| Formula | System | Theory | Remark | Stable charge with the Fermi level at the VBM of bixbyite In2O3 [e] | Stable charge with the Fermi level at the CBM of bixbyite In2O3 [e] |
|---|---|---|---|---|---|
| H-decorated C_O defect in the near-interface region of a-Al₂O₃ on bixbyite In₂O₃(001) | depth in a-Al₂O₃ = 0.4 Å, relative to interface 1 | HISS | one site in one model; shallow levels aren't counted; the passivant doesn't stay bonded at the defect; a nearby site is lower; a lower state of another sort isn't counted; includes a wider rearrangement of the stack; its depth differs with its charge | 7 | -1 |